HfZrO4 in Pc, La on Zr's site next to Sc on Hf's site, polar orthorhombic phase, Hf and Zr in alternate (001) planes, charge -1, spin 1/2, about C1 symmetry, nucleus: Sc with 7 O at 2.03 to 2.40 Å, part of the defect, 2.09 Å from the atom with the most spin by DD-PBE0 on HSE06 geometries (remark: not checked against measurements; this charge is never the stable one; the sign means little, as η is near 1) -> scandium-45 quadrupole coupling constant (QCC) -6.42 MHz
monoclinic hafnium oxide in P21/c, scandium-lutetium pair (Sc(Hf)–Lu(Hf)), charge -1, spin 1/2, about C1 symmetry, nucleus: Sc with 7 O at 2.06 to 2.25 Å, part of the defect, 2.1 Å from the atom with the most spin by DD-PBE0 on HSE06 geometries (remark: not checked against measurements; this charge is never the stable one; the sign means little, as η is near 1) -> scandium-45 quadrupole coupling constant (QCC) -5.40 MHz
magnesium oxide, scandium-aluminum pair (Sc(Mg)–Al(Mg)), charge +1, spin 1/2, about C2v symmetry, nucleus: Sc with 6 O at 2.13 to 2.20 Å, part of the defect and with the most spin by DD-PBE0 on HSE06 geometries (remark: not checked against measurements) -> scandium-45 quadrupole coupling constant (QCC) 7.57 MHz
4H-silicon carbide, vacancy-scandium pair (V(C)–Sc(Si)), 4H polytype, charge -2, spin 1/2, on the hexagonal site of C and the quasi-cubic site of Si, about Cs symmetry, nucleus: Sc with 4 C at 2.18 to 2.95 Å, part of the defect and with the most spin by PBEsol on HSE06 geometries (remark: not checked against measurements) -> scandium-45 quadrupole coupling constant (QCC) -0.84 MHz